compound	case	method	remark	result
(001)-oriented ferroelectric PbZr0.5Ti0.5O3 film (P4mm) sandwiched between short-circuited rhodium-terminated RhAl(001) electrodes	16 cation planes thick, ending in (Zr,Ti)O2 below and PbO above, ordered alloy, CsCl-type RhAl strained to fit the film, abrupt single-domain model, polarized toward the top interface	r2SCAN+rVV10	not checked against measurements; the electrode is strained by up to 5.2%	out-of-plane polarization of the mid-film structure, evaluated at zero field 82.0 μC/cm2; electric displacement at the centre of the film 81.2 μC/cm2; ε_zz at the film center (relative to bulk at the same in-plane lattice) -0.2 %
a shorted capacitor of polar (Pca21) ZrO2 (001) between Mo(110) electrodes	8 cation planes thick, bcc Mo strained to fit the film, abrupt single-domain model, polarization counted from cubic fluorite, with 1/2 O removed and 1/2 N added for each outermost cation at its top interface, polarized away from the top interface	r2SCAN+rVV10	not checked against measurements	out-of-plane polarization P_z of the film's central structure, evaluated at zero field with cubic fluorite as the reference 55.0 μC/cm2; electric displacement at the centre of the film 55.2 μC/cm2; ε_zz at the film center (relative to bulk at the same in-plane lattice) -0.2 %; average out-of-plane polar displacement of cations relative to anions in the bulk 0.29 Å
wurtzite-phase Al0.67Sc0.33N(0001) layer between two platinum (111) contacts held at the same potential	8 cation planes thick, ordered alloy with zigzag chains of the rarer cation, fcc Pt strained to fit the film, abrupt single-domain model, with Hf in place of all the outermost cations at its top interface, polarized away from the top interface	r2SCAN+rVV10	not checked against measurements	out-of-plane polarization P_z of the film's central structure, evaluated at zero field with the nonpolar layered hexagonal phase as the reference 101.7 μC/cm2; electric displacement at the centre of the film 100.0 μC/cm2; ε_zz at the film center (relative to bulk at the same in-plane lattice) -0.2 %; average out-of-plane polar displacement of cations relative to anions in the bulk 0.50 Å
ferroelectric o-phase (Pca21) Hf0.5Zr0.5O2 (001) layer between two grounded Ti-terminated TiN (111) contacts	8 cation planes thick, ordered alloy, rock-salt TiN strained to fit the film, abrupt single-domain model, polarization counted from cubic fluorite, with 1/2 O removed and 1/2 N added for each outermost cation at its top interface, polarized toward the top interface	r2SCAN+rVV10	not checked against measurements; the film became distorted at an interface	out-of-plane polarization P_z of the film's central structure, evaluated at zero field with cubic fluorite as the reference 51.1 μC/cm2; electric displacement at the centre of the film 49.9 μC/cm2; ε_zz at the film center (relative to bulk at the same in-plane lattice) 0.2 %; average out-of-plane polar displacement of cations relative to anions in the bulk 0.29 Å
(0001)-oriented wurtzite-type Al0.86Sc0.14N between Co(0001) electrodes at zero bias	8 cation planes thick, ordered alloy with zigzag chains of the rarer cation, hcp Co strained to fit the film, abrupt single-domain model	r2SCAN+rVV10	not checked against measurements; an electrode reconstructed	out-of-plane polarization P_z of the film's central structure, evaluated at zero field with the nonpolar layered hexagonal phase as the reference 123.8 μC/cm2; electric displacement at the centre of the film 124.3 μC/cm2; ε_zz at the film center (relative to bulk at the same in-plane lattice) 0.0 %
a shorted capacitor of polar (Pca21) Hf0.5Zr0.5O2 (111) between Ru(0001) electrodes	6 cation planes thick, ordered alloy, hcp Ru strained to fit the film, abrupt single-domain model, polarization counted from cubic fluorite, with Sr in place of all the outermost cations and 1 O removed for each outermost cation at its top interface, polarized toward the top interface	r2SCAN+rVV10	not checked against measurements	out-of-plane polarization P_z of the film's central structure, evaluated at zero field with cubic fluorite as the reference 32.4 μC/cm2; ε_zz at the film center (relative to bulk at the same in-plane lattice) 1.1 %; average out-of-plane polar displacement of cations relative to anions in the bulk 0.17 Å
ferroelectric o-phase (Pca21) Hf0.5Zr0.5O2 (001) layer between two grounded O-terminated RuO2 (100) contacts	8 cation planes thick, ordered alloy, rutile RuO2 strained to fit the film, abrupt single-domain model, polarization counted from cubic fluorite, with 1 O added for each outermost cation at its top interface, polarized away from the top interface	r2SCAN+rVV10	not checked against measurements	out-of-plane polarization P_z of the film's central structure, evaluated at zero field with cubic fluorite as the reference 33.5 μC/cm2; ε_zz at the film center (relative to bulk at the same in-plane lattice) 0.5 %; average out-of-plane polar displacement of cations relative to anions in the bulk 0.29 Å
a shorted capacitor of tetragonal (P4mm) PbZr0.5Ti0.5O3 (001) between Pt(001) electrodes	16 cation planes thick, ending in (Zr,Ti)O2 below and PbO above, ordered alloy, fcc Pt strained to fit the film, abrupt single-domain model, polarized away from the top interface	r2SCAN+rVV10	not checked against measurements	out-of-plane polarization of the mid-film structure, evaluated at zero field 76.9 μC/cm2; electric displacement at the centre of the film 75.0 μC/cm2; ε_zz at the film center (relative to bulk at the same in-plane lattice) -0.6 %; average out-of-plane polar displacement of cations relative to anions in the bulk 0.42 Å